Computed values

Q: What does r²SCAN molecular dynamics give for the recoil ejection of GeCl from the surface of Si0.5Ge0.5(100)-(2×1), with one H on each dimer atom, then modified (H replaced by Cl: 6.5 per nm²) (kick along the outward normal to the group GeCl as a whole, which has 2 Ge-Ge and 1 Ge-Si bonds to the surface and whose Ge lies 2.05 Å below the highest atom, 1.22 nm² cell at 0 K, one trajectory after a recoil of 7.012 eV)?
A: The kinetic energy of the GeCl along the normal (at 15.48 fs) is 6.16 eV, the kinetic energy of the GeCl along the normal (at 31.79 fs) is 4.41 eV, the kinetic energy of the GeCl along the normal (at 50.4 fs) is 2.99 eV, the kinetic energy of the GeCl along the normal (at 76.49 fs) is 2.15 eV, the kinetic energy of the GeCl along the normal (at 100.34 fs) is 1.70 eV and the kinetic energy of the GeCl along the normal (at 132.13 fs) is 1.21 eV.